Relaxed structures from a DFT study of an ordered monolayer of the alcohol C4H10O (R-OH → RO* + H*, R = butyl, H* on a surface anion) on bare rutile TiO2(110)

They can include metastable forms, forms that only their symmetry keeps from distorting, and reference structures, such as a clean host or a free molecule. Many lattices were held, and may come from another functional. Learned potentials proposed many of the starting structures, and made any amorphous part.

A slab (8 C, 24 H, 28 O and 12 Ti atoms), relaxed in rev-vdW-DF2 with the first 18 atoms held:
72
Lattice="4.7614 3.4867 0 -3.8299 5.23 0 0 0 36" pbc="T T F"
H -3.136 5.734 1
H -0.756 7.477 1
H -0.01 4.998 1.433
H 2.371 6.741 1.433
O -1.346 6.812 1.391
O 1.035 8.555 1.391
O -1.915 2.615 2.001
O 0.466 4.358 2.001
Ti 0 0 3.27
Ti 2.381 1.743 3.27
O 0.441 1.895 3.27
Ti -0.725 3.487 3.27
O 2.821 3.639 3.27
O -1.89 5.078 3.27
Ti 1.656 5.23 3.27
O 0.491 6.821 3.27
O -1.915 2.615 4.538
O 0.466 4.358 4.538
O -3.816 5.212 5.304
O -1.427 6.964 5.305
Ti -0.27 7.81 6.463
O 0.036 2.45 6.561
Ti -1.904 2.605 6.567
O 2.43 4.202 6.566
O -1.456 4.502 6.572
Ti -2.724 6.013 6.626
O 0.923 6.246 6.579
Ti 0.477 4.339 6.678
O -1.441 6.972 7.844
O -3.795 5.227 7.897
O -1.893 2.623 8.571
O 0.498 4.334 8.573
Ti 2.378 1.752 9.627
Ti 1.75 5.227 9.882
O 0.489 1.888 9.997
Ti -0.74 3.445 9.973
O 2.82 3.599 9.96
O -1.834 5.12 9.974
O 0.453 6.801 9.99
Ti 0.974 8.652 10.103
O -1.913 2.614 11.099
O 0.486 4.374 11.199
H 0.268 5.06 11.922
O -3.757 5.189 11.966
H 1.645 1.216 12.484
H -0.001 1.896 12.679
H 0.603 7.053 12.692
C 0.609 0.982 12.808
O 0.344 6.172 13.082
H 1.665 4.67 13.622
H 2.314 6.314 13.771
C 1.413 5.699 13.94
C 0.635 0.563 14.269
H -2.522 4.924 14.389
H 4.383 3.727 14.574
H 2.11 2.037 14.816
H 0.438 2.566 15.063
C 1.119 1.7 15.171
C 0.988 5.72 15.399
H 0.113 5.054 15.526
H 0.649 6.738 15.666
H 2.474 4.286 16.046
H -1.789 2.487 16.212
C 2.113 5.289 16.339
C 1.204 1.286 16.64
H -1.937 5.665 16.77
H 0.218 0.976 17.024
H 1.568 2.108 17.276
C 1.679 5.275 17.804
H 0.837 4.58 17.96
H 1.347 6.276 18.127
H 2.499 4.963 18.47

A slab (8 C, 24 H, 28 O and 12 Ti atoms), relaxed in rev-vdW-DF2 with the first 18 atoms held:
72
Lattice="-6.2106 3.4867 0 -4.7614 -3.4867 0 0 0 36" pbc="T T F"
H -10.278 0.504 1
H -7.898 2.247 1
H -7.152 -0.232 1.433
H -4.771 1.511 1.433
O -8.488 1.582 1.391
O -6.107 3.325 1.391
O -6.676 -0.872 2.001
O -4.296 0.872 2.001
Ti -2.381 -1.743 3.27
O -4.321 -1.591 3.27
O -9.032 -0.152 3.27
Ti -5.486 0 3.27
Ti 0 0 3.27
O -1.94 0.152 3.27
O -6.651 1.591 3.27
Ti -3.105 1.743 3.27
O -6.676 -0.872 4.538
O -4.296 0.872 4.538
O -10.959 0.005 5.302
O -8.573 1.755 5.305
Ti -6.652 -0.882 6.541
Ti -7.354 2.643 6.459
O -4.734 -1.026 6.585
O -8.603 -0.717 6.554
O -2.342 0.726 6.582
Ti -9.657 0.956 6.638
O -6.228 1.021 6.553
Ti -4.296 0.898 6.678
O -6.181 3.468 7.846
O -8.576 1.735 7.891
O -6.706 -0.84 8.568
O -4.325 0.915 8.58
Ti -4.775 -3.476 9.632
Ti -7.839 -1.676 9.925
O -4.358 -1.61 9.935
Ti -5.565 -0.003 9.889
O -1.913 0.187 9.913
O -9.094 -0.158 10.04
O -6.633 1.647 10.018
Ti -2.409 -1.713 10.137
O -6.688 -0.846 11.099
O -4.256 0.791 11.212
H -3.83 0.102 11.771
O -2.407 -1.479 11.933
H -1.741 0.344 12.631
H -6.794 2.47 12.79
C -1.651 -0.731 12.893
H -6.644 -0.61 12.904
H -3.716 1.65 13.55
H -8.805 -0.1 13.655
H -4.016 -1.964 13.893
O -6.79 -0.637 13.878
H -4.162 -0.219 14.041
C -8.184 -0.912 14.081
C -2.135 -0.977 14.322
C -3.653 -1.097 14.474
H -7.859 1.605 14.716
H -1.768 -0.13 14.931
H -5.473 1.205 15.315
H -5.775 2.939 15.383
C -8.457 -1.065 15.566
C -5.173 2.133 15.835
C -4.074 -1.245 15.935
H -5.168 -1.328 16.02
H -3.061 1.611 15.967
H -8.143 -0.144 16.092
H -3.62 -2.137 16.391
H -3.752 -0.376 16.53
C -5.513 2.025 17.32
H -6.587 1.828 17.472
H -4.953 1.207 17.801
H -10.026 -0.53 17.856

A slab (8 C, 24 H, 28 O and 12 Ti atoms), relaxed in rev-vdW-DF2 with the first 18 atoms held:
72
Lattice="-6.2106 3.4867 0 -4.7614 -3.4867 0 0 0 36" pbc="T T F"
H -10.278 0.504 1
H -7.898 2.247 1
H -7.152 -0.232 1.433
H -4.771 1.511 1.433
O -8.488 1.582 1.391
O -6.107 3.325 1.391
O -6.676 -0.872 2.001
O -4.296 0.872 2.001
Ti -2.381 -1.743 3.27
O -4.321 -1.591 3.27
O -9.032 -0.152 3.27
Ti -5.486 0 3.27
Ti 0 0 3.27
O -1.94 0.152 3.27
O -6.651 1.591 3.27
Ti -3.105 1.743 3.27
O -6.676 -0.872 4.538
O -4.296 0.872 4.538
O -10.943 -0.004 5.321
O -8.566 1.719 5.315
O -4.713 -1.031 6.542
O -2.342 0.7 6.539
Ti -4.251 0.844 6.521
Ti -9.716 0.886 6.502
Ti -6.659 -0.865 6.63
O -8.594 -0.732 6.567
O -6.222 1.01 6.566
Ti -7.274 2.67 6.656
O -2.392 -1.717 7.913
O -6.182 3.452 7.913
O -6.642 -0.915 8.534
O -4.28 0.856 8.506
Ti -2.409 -1.726 9.751
Ti -5.438 0.033 9.824
Ti -3.107 1.662 9.838
O -6.692 1.54 9.925
O -4.335 -1.63 9.994
O -8.987 -0.129 9.955
O -1.88 0.165 9.962
Ti -6.148 3.444 10.125
O -4.273 0.844 10.982
O -6.705 -0.845 11.183
H -7.214 -0.179 11.692
O -6.111 3.215 12.012
O -2.227 -1.586 12.103
H -7.509 2.296 12.067
H -8.976 -0.947 12.448
H -4.878 -0.347 12.634
H -2.618 0.304 12.906
C -5.21 2.541 12.911
H -5.536 1.487 12.962
H -4.613 -1.991 13.129
C -2.838 -0.752 13.152
C -4.326 -0.958 13.352
H -2.301 -1.002 14.082
H -6.78 0.032 14.234
C -9.802 -0.436 14.343
H -9.381 0.578 14.361
H -6.655 -1.665 14.708
H -8.994 -1.081 14.736
C -4.758 -0.587 14.774
C -6.276 -0.655 14.934
H -4.405 0.428 15.028
H -0.766 0.224 15.057
H -6.72 1.97 15.164
C -6.225 2.946 15.3
H -4.272 -1.259 15.505
H -6.6 -0.392 15.955
C -5.796 3.086 16.761
H -10.03 0.551 16.937
H -5.108 2.272 17.047
H -6.66 3.052 17.443

A slab (8 C, 26 H, 41 O and 18 Ti atoms), relaxed in rev-vdW-DF2 with the first 27 atoms held:
93
Lattice="-8.5913 1.7433 0 1.4492 -6.9734 0 0 0 36" pbc="T T F"
H -6.449 -4.726 1
H -4.068 -2.983 1
H -1.687 -1.239 1
H -3.322 -5.462 1.433
H -0.941 -3.719 1.433
O -4.658 -3.648 1.391
O -2.277 -1.905 1.391
H -7.152 -0.232 1.433
O -8.488 1.582 1.391
O -0.466 -4.358 2.001
O -6.676 -0.872 2.001
O -4.296 0.872 2.001
O -5.202 -5.382 3.27
Ti -1.656 -5.23 3.27
O -2.821 -3.639 3.27
Ti -4.761 -3.487 3.27
Ti 0.725 -3.487 3.27
O -6.701 -3.335 3.27
O -0.441 -1.895 3.27
Ti -2.381 -1.743 3.27
O -4.321 -1.591 3.27
Ti -5.486 0 3.27
Ti 0 0 3.27
O -1.94 0.152 3.27
O -0.466 -4.358 4.538
O -6.676 -0.872 4.538
O -4.296 0.872 4.538
O -4.735 -3.516 5.295
O -2.325 -1.754 5.309
O -8.579 1.707 5.324
Ti -3.518 -2.623 6.405
Ti -5.976 -4.416 6.531
O -7.084 -2.781 6.528
O -4.711 -1.046 6.527
O -0.89 -6.285 6.552
O -2.391 -4.222 6.583
O -0.006 -2.478 6.609
Ti -6.647 -0.9 6.605
Ti -4.273 0.846 6.615
O -6.212 1.012 6.576
Ti -0.444 -4.377 6.673
Ti -1.126 -0.855 6.663
O -4.748 -3.474 7.832
O -7.106 -5.217 7.882
O -2.401 -1.757 7.882
O -0.406 -4.441 8.551
O -6.605 -0.922 8.555
O -4.26 0.814 8.56
Ti -4.732 -3.513 9.606
Ti -2.321 -1.812 9.738
O -0.412 -1.934 9.813
Ti -1.672 -5.342 9.893
O -2.822 -3.683 9.896
Ti -7.752 -1.732 9.874
O -5.15 -5.358 9.975
O -6.646 -3.369 10
Ti -5.441 -0.044 10.039
O -1.905 0.092 9.979
O -4.268 -1.674 10.052
Ti -8.54 1.712 10.097
O -6.69 -0.881 11.111
O -4.255 0.862 11.119
O -0.489 -4.314 11.165
H -0.979 -3.623 11.679
O 0.014 -0.203 11.949
O -1.938 -2.033 11.975
H -1.228 -1.342 12.179
H -3.929 -2.236 12.447
H -5.177 -5.317 12.625
H -6.169 -2.991 12.593
H -2.986 0.112 12.892
C -6.201 -5.115 12.993
C -2.994 -2.016 12.984
H 0.106 -5.392 13.338
C -6.344 -3.666 13.451
H -7.733 -1.252 13.503
H -2.796 -2.836 13.697
C -3.079 -0.666 13.669
H -5.23 -0.618 13.684
H -7.845 1.167 13.835
C 0.881 -5.095 14.061
H -2.982 -5.265 14.159
H -5.54 -3.469 14.187
C 0.699 -3.615 14.401
H -2.231 -0.545 14.367
C -4.405 -0.449 14.398
H -0.317 -3.417 14.784
C -3.061 -6.009 14.97
H 0.734 -5.713 14.968
H -7.176 -1.538 15.17
H -4.526 -1.195 15.206
H -4.022 -5.851 15.485
H -2.253 -5.805 15.693

A slab (8 C, 26 H, 41 O and 18 Ti atoms), relaxed in rev-vdW-DF2 with the first 27 atoms held:
93
Lattice="7.142 5.2301 0 -3.8299 5.23 0 0 0 36" pbc="T T F"
H -3.136 5.734 1
H -0.756 7.477 1
H 1.625 9.221 1
H -0.01 4.998 1.433
H 2.371 6.741 1.433
O -1.346 6.812 1.391
H 4.751 8.485 1.433
O 1.035 8.555 1.391
O 3.415 10.299 1.391
O -1.915 2.615 2.001
O 0.466 4.358 2.001
O 2.846 6.102 2.001
Ti 0 0 3.27
Ti 2.381 1.743 3.27
O 0.441 1.895 3.27
Ti -0.725 3.487 3.27
Ti 4.761 3.487 3.27
O 2.821 3.639 3.27
O -1.89 5.078 3.27
Ti 1.656 5.23 3.27
O 5.202 5.382 3.27
O 0.491 6.821 3.27
Ti 4.037 6.973 3.27
O 2.871 8.565 3.27
O -1.915 2.615 4.538
O 0.466 4.358 4.538
O 2.846 6.102 4.538
O -3.791 5.249 5.313
O -1.452 6.961 5.324
O 0.936 8.71 5.297
Ti 2.159 9.602 6.415
O 0.919 6.254 6.55
Ti -0.294 7.808 6.523
O 3.288 7.995 6.54
O 0.039 2.457 6.591
O 2.422 4.203 6.566
Ti 0.475 4.359 6.602
O -1.463 4.514 6.57
O 4.798 5.937 6.565
Ti 2.86 6.103 6.615
Ti -1.91 2.616 6.684
Ti -2.596 6.123 6.661
O 0.967 8.704 7.832
O -1.41 6.978 7.885
O 3.31 10.423 7.884
O 0.467 4.39 8.553
O 2.847 6.13 8.561
O 5.187 7.87 8.558
Ti 0.943 8.724 9.608
Ti 0 0.013 9.761
O 0.418 1.886 9.825
Ti -0.663 3.565 9.871
O 2.878 3.661 9.918
O 5.196 5.351 9.946
Ti 3.96 6.932 9.919
Ti 2.379 1.79 10.026
O -1.919 5.075 9.963
Ti 1.648 5.252 10.027
O 0.503 6.88 10.009
O 2.861 8.588 10.015
O 0.466 4.334 11.098
O 2.866 6.101 11.129
O -1.853 2.543 11.191
H 5.757 7.099 11.738
O 2.212 1.874 11.879
O 0.025 0.408 12.035
H 0.777 1.087 12.048
H 2.434 8.35 12.408
H 2.914 3.724 12.472
C 2.886 2.68 12.845
H -2.463 4.218 12.765
H 0.095 7.542 12.92
C -3.407 4.692 13.083
C 2.68 8.872 13.348
H 0.135 2.55 13.556
H 5.586 4.118 13.726
H 2.005 6.17 13.679
H 0.757 4.177 13.757
H -3.219 5.285 13.996
H 4.16 7.431 13.961
C 2.205 2.635 14.206
C 0.771 3.171 14.211
C 3.212 7.845 14.355
C 2.239 6.697 14.618
H -1.597 6.83 14.598
H 2.823 3.242 14.896
H 1.294 7.06 15.055
H 2.668 5.964 15.321
H 3.466 8.351 15.305
C 0.166 3.213 15.613
H -0.868 3.594 15.594
H 0.142 2.21 16.071
H 0.752 3.867 16.28

A slab (8 C, 26 H, 41 O and 18 Ti atoms), relaxed in rev-vdW-DF2 with the first 27 atoms held:
93
Lattice="-8.5913 1.7433 0 1.4492 -6.9734 0 0 0 36" pbc="T T F"
H -6.449 -4.726 1
H -4.068 -2.983 1
H -1.687 -1.239 1
H -3.322 -5.462 1.433
H -0.941 -3.719 1.433
O -4.658 -3.648 1.391
O -2.277 -1.905 1.391
H -7.152 -0.232 1.433
O -8.488 1.582 1.391
O -0.466 -4.358 2.001
O -6.676 -0.872 2.001
O -4.296 0.872 2.001
O -5.202 -5.382 3.27
Ti -1.656 -5.23 3.27
O -2.821 -3.639 3.27
Ti -4.761 -3.487 3.27
Ti 0.725 -3.487 3.27
O -6.701 -3.335 3.27
O -0.441 -1.895 3.27
Ti -2.381 -1.743 3.27
O -4.321 -1.591 3.27
Ti -5.486 0 3.27
Ti 0 0 3.27
O -1.94 0.152 3.27
O -0.466 -4.358 4.538
O -6.676 -0.872 4.538
O -4.296 0.872 4.538
O -4.698 -3.505 5.308
O -2.36 -1.795 5.323
O -8.554 1.698 5.291
Ti -5.901 -4.364 6.402
O -0.878 -6.28 6.504
O -7.084 -2.793 6.503
O -4.71 -1.053 6.532
Ti -1.212 -0.947 6.534
O -2.384 -4.235 6.622
O 0.008 -2.482 6.604
Ti -6.644 -0.901 6.609
Ti -4.267 0.839 6.596
O -6.211 1.003 6.599
Ti -0.426 -4.404 6.657
Ti -3.498 -2.616 6.679
O -7.148 -5.188 7.812
O -4.78 -3.489 7.888
O -2.354 -1.727 7.885
O -4.196 0.757 8.549
O -0.364 -4.477 8.56
O -6.591 -0.995 8.553
Ti -8.545 1.692 9.584
O -5.191 -5.466 9.789
Ti -1.631 -5.369 9.85
O -2.768 -3.708 9.811
Ti -4.689 -3.545 9.757
O -0.347 -1.923 9.848
Ti -7.726 -1.773 9.905
Ti -5.433 -0.071 9.996
O -6.639 -3.437 10.059
O -4.243 -1.684 10.053
O -1.848 0.096 10.054
Ti -2.281 -1.841 10.157
O -2.856 -6.048 11.104
O -6.648 -0.9 11.109
O -0.476 -4.332 11.184
H -0.967 -3.648 11.701
H -3.769 -4.808 11.786
O -4.438 -4.065 11.933
O -2.101 -2.055 11.943
H -6.209 -5.185 12.093
C -5.521 -4.598 12.738
H -6.429 -2.657 12.698
H -4.424 -1.242 13.04
H 0.365 -6.049 13.127
H -3.211 0.03 13.198
C -2.421 -1.969 13.321
C -6.266 -3.472 13.424
H -5.09 -5.31 13.461
C -3.517 -0.952 13.597
H -2.74 -2.975 13.661
H -1.495 -1.702 13.868
C 0.974 -5.677 13.971
H 0.103 -3.688 13.997
H -5.643 -3.061 14.24
H 1.115 -6.527 14.667
C 0.225 -4.548 14.676
H -5.89 -0.205 14.869
H -3.277 -5.838 15.011
H -0.777 -4.866 15.006
C -3.821 -0.845 15.091
C -4.968 0.123 15.377
H -4.073 -1.844 15.493
H 0.776 -4.194 15.564
H -2.913 -0.519 15.633
H -5.182 0.198 16.455

A slab (4 C, 14 H, 27 O and 12 Ti atoms), relaxed in rev-vdW-DF2 with the first 18 atoms held:
57
Lattice="-6.2106 3.4867 0 -4.7614 -3.4867 0 0 0 36" pbc="T T F"
H -10.278 0.504 1
H -7.898 2.247 1
H -7.152 -0.232 1.433
H -4.771 1.511 1.433
O -8.488 1.582 1.391
O -6.107 3.325 1.391
O -6.676 -0.872 2.001
O -4.296 0.872 2.001
Ti -2.381 -1.743 3.27
O -4.321 -1.591 3.27
O -9.032 -0.152 3.27
Ti -5.486 0 3.27
Ti 0 0 3.27
O -1.94 0.152 3.27
O -6.651 1.591 3.27
Ti -3.105 1.743 3.27
O -6.676 -0.872 4.538
O -4.296 0.872 4.538
O -8.551 1.718 5.304
O -6.178 3.461 5.303
O -4.712 -1.041 6.543
O -2.336 0.698 6.538
Ti -4.279 0.87 6.544
Ti -7.343 2.621 6.46
O -8.6 -0.744 6.598
Ti -9.65 0.932 6.632
O -6.207 1.008 6.6
Ti -6.635 -0.907 6.689
O -4.757 -3.477 7.845
O -8.586 1.741 7.892
O -6.624 -0.956 8.579
O -4.234 0.803 8.567
Ti -6.189 3.439 9.631
O -9.032 -0.218 9.933
Ti -5.375 -0.034 9.909
O -6.587 1.562 9.877
Ti -3.115 1.637 9.918
O -4.318 -1.682 9.998
O -1.857 0.114 10.031
Ti -8.534 1.658 10.1
O -4.26 0.814 11.095
O -6.699 -0.831 11.226
H -7.169 -0.174 11.788
O -8.441 1.625 11.918
H -5.861 2.23 12.273
H -2.414 0.052 12.664
H -4.621 -3.092 12.907
C -2.298 -0.983 13.036
C -5.982 2.817 13.2
H -8.588 -0.583 13.528
H -3.209 -1.238 13.612
C -7.266 2.38 13.907
C -4.741 2.607 14.064
H -7.166 1.334 14.253
H -4.634 1.544 14.337
H -1.216 -0.491 14.813
H -9.555 -0.294 14.997

A slab (4 C, 14 H, 27 O and 12 Ti atoms), relaxed in rev-vdW-DF2 with the first 18 atoms held:
57
Lattice="-6.2106 3.4867 0 -4.7614 -3.4867 0 0 0 36" pbc="T T F"
H -10.278 0.504 1
H -7.898 2.247 1
H -7.152 -0.232 1.433
H -4.771 1.511 1.433
O -8.488 1.582 1.391
O -6.107 3.325 1.391
O -6.676 -0.872 2.001
O -4.296 0.872 2.001
Ti -2.381 -1.743 3.27
O -4.321 -1.591 3.27
O -9.032 -0.152 3.27
Ti -5.486 0 3.27
Ti 0 0 3.27
O -1.94 0.152 3.27
O -6.651 1.591 3.27
Ti -3.105 1.743 3.27
O -6.676 -0.872 4.538
O -4.296 0.872 4.538
O -10.956 0.003 5.304
O -8.586 1.742 5.304
Ti -6.662 -0.891 6.543
Ti -9.796 0.849 6.465
O -4.732 -1.029 6.585
O -8.602 -0.719 6.564
O -2.341 0.725 6.584
O -6.228 1.02 6.556
Ti -7.492 2.537 6.628
Ti -4.307 0.884 6.698
O -6.186 3.471 7.845
O -8.563 1.742 7.891
O -6.682 -0.832 8.577
O -4.32 0.907 8.586
Ti -4.759 -3.474 9.628
Ti -7.822 -1.669 9.92
Ti -5.564 0 9.93
O -1.908 0.192 9.905
O -4.346 -1.607 9.967
O -9.084 -0.155 9.995
O -6.626 1.656 10.031
Ti -2.413 -1.704 10.119
O -6.691 -0.839 11.107
O -4.238 0.813 11.234
H -3.762 0.167 11.803
O -2.39 -1.586 11.938
H -5.788 -2.846 12.382
H -6.652 1.631 12.57
C -7.599 2.065 12.941
C -1.205 0.05 13.299
H -2.146 0.442 13.731
H -4.543 -1.105 13.775
H -10.08 -0.061 13.803
H -7.913 1.484 13.829
C -4.81 -3.207 14.274
C -4.688 -1.734 14.668
H -5.601 -1.384 15.176
H -6.402 3.147 15.178
H -3.838 -1.563 15.347

A slab (4 C, 14 H, 27 O and 12 Ti atoms), relaxed in rev-vdW-DF2 with the first 18 atoms held:
57
Lattice="4.7614 3.4867 0 -3.8299 5.23 0 0 0 36" pbc="T T F"
H -3.136 5.734 1
H -0.756 7.477 1
H -0.01 4.998 1.433
H 2.371 6.741 1.433
O -1.346 6.812 1.391
O 1.035 8.555 1.391
O -1.915 2.615 2.001
O 0.466 4.358 2.001
Ti 0 0 3.27
Ti 2.381 1.743 3.27
O 0.441 1.895 3.27
Ti -0.725 3.487 3.27
O 2.821 3.639 3.27
O -1.89 5.078 3.27
Ti 1.656 5.23 3.27
O 0.491 6.821 3.27
O -1.915 2.615 4.538
O 0.466 4.358 4.538
O -3.793 5.213 5.302
O -1.419 6.949 5.304
O 0.05 2.451 6.545
O 2.422 4.188 6.546
Ti 0.495 4.343 6.54
Ti -2.582 6.103 6.466
O -1.447 4.498 6.598
O 0.923 6.231 6.596
Ti -0.127 7.903 6.623
Ti -1.882 2.594 6.702
O 2.379 1.761 7.849
O -3.821 5.218 7.881
O -1.856 2.548 8.591
O 0.516 4.295 8.57
Ti -1.42 6.948 9.63
Ti -0.608 3.473 9.949
O -1.823 5.085 9.942
Ti 1.642 5.145 9.897
O 0.481 6.756 9.885
O 0.501 1.861 10.015
O 2.863 3.577 10.032
Ti -3.765 5.167 10.115
O 0.5 4.34 11.106
O -1.941 2.654 11.223
H 2.346 6.778 11.805
O 1.014 8.499 11.938
H -0.404 6.309 12.427
H 2.898 3.588 12.565
C 3.838 3.142 12.943
C -0.206 6.913 13.331
H 4.162 3.734 13.821
H 0.728 6.508 13.765
H 1.536 1.864 13.851
H -1.679 4.629 13.869
C -1.36 6.734 14.32
C -1.52 5.275 14.748
H 2.639 2.139 15.209
H -0.616 4.913 15.266
H -2.375 5.141 15.429
